With r2SCAN+rVV10 and r2SCAN, we obtain for HgZn2Te3 (Cc) a maximum thickness-shear electromechanical coupling coefficient k² of 0.1 %, a max. e31,f (clamped film) of 0.05 C/m2 and a highest piezoelectric harvester figure of merit of 0 GPa.